Calculated properties

Crystal & System & Functional & Remark & Energy of the initial state relative to the neutral passivated site alone and NH3 in the gas [eV] & Energy of the transition state relative to the neutral passivated site alone and NH3 in the gas [eV] & Energy of the final state relative to the neutral passivated site alone and NH3 in the gas [eV] \\
\hline
C dangling bond on a top-layer C_Si antisite back-bonded to three C atoms near the polar-face SiO$_{2}$/4H-SiC interface (model 4) & 0.9 Å into the 4H-SiC from interface 1, the Si face, (0001), of 4H-SiC against SiO2, total charge 0, reaction: C-H + NH3 → C-NH2 + H2 & RPBE & one path at one site in one model; the bonds that change differ from those named; not checked against measurements & 1.03 & 5.05 & 2.13 \\
N3≡Ga• dangling bond near the Al$_{2}$O$_{3}$/Al$_{0.25}$Ga$_{0.75}$N(0001) interface & 0.9 Å into the Al0.25Ga0.75N from interface 1, the Ga face, (0001), of Al0.25Ga0.75N against Al2O3, total charge 0, reaction: Ga-H + NH3 → Ga-NH2 + H2 & DFT-r2SCAN & one path at one site in one model; an end point may not be fully relaxed; not checked against measurements & 1.14 & 1.89 & 1.15 \\